DFT results

Within LDA, BaSr2CaO4 [Cmmm] (-1.6% biaxial strain in the (001) plane) is found to have an atomic volume of 16.1 Å3/atom.